{"formula": "Mn3GaP", "sg": "Pm-3m, cubic", "xc": "SevenNet-l3i5 (machine-learned potential)", "remark": "not the ground state", "lowest Γ-point phonon frequency excluding acoustic modes (imaginary reported as negative) [1/cm]": -47.63}